| Crystal | Space group | Functional | Remark | Formation enthalpy [eV per atom] | measured |
|---|---|---|---|---|---|
| trigonal NbHfLaO₆ | P312 | MACE-MPA-0 (machine-learned potential) | - | -3.38 | - |
| rhombohedral Ti₂WVC₄ | R3̄m | RPA@r2SCAN | - | -0.60 | - |
| monoclinic Pb₂P₂O₇ | C2/m | DFT (LDA) | doubtful: it includes the strain energy of another functional's geometry | -2.15 | - |
| rhombohedral ZrI₂ | R3̄ | PET-MAD-S 1.6 (machine-learned potential) | doubtful: it includes the strain energy of another functional's geometry | -1.11 | ZrI2 (phase not stated): formation enthalpy -62 kcal/mol (298 K) |
| monoclinic TaZrAl₂N₄ | P2/m | DFT-PBEsol | - | -1.33 | - |
| tetragonal SnNi₄Sb | P4mm | DFT-r2SCAN | - | -0.10 | - |
| tetragonal CuCo₄ | I4/m | MACE-MPA-0 (machine-learned potential) | - | 0.09 | - |
| cubic Au₃Si | Pm3̄m | DFT-r2SCAN | - | 0.26 | - |
| Cr4MoN3 | P63/mmc | PET-OMat-S (machine-learned potential) | not the ground state | -0.28 | - |
| K4Na2AsBi | P-6m2 | PET-MAD-S 1.6 (machine-learned potential) | - | -0.53 | - |
| rhombohedral LaLiSe₂ | R3̄m | DFT-PBEsol | - | -1.71 | - |
| trigonal AlLaO₃ | P3m1 | DFT-r2SCAN | - | -3.04 | AlLaO3 (perovskite, R-3c): formation enthalpy -1801.6 kJ/mol, or -3.7345 eV/atom (298 K) |
| monoclinic Ag₂AuTe₂ | C2/m | r2SCAN-L | doubtful: it includes the strain energy of another functional's geometry | 0.02 | - |
| rhombohedral AuLiKAs | R3m | MACE-MPA-0 (machine-learned potential) | - | -0.50 | - |
| TaMoIrRh | Pmmm | DFT-r2SCAN | - | -0.44 | - |
| cubic Sc₄Po₃Te | Pm3̄m | PET-MAD-S 1.6 (machine-learned potential) | - | -0.97 | - |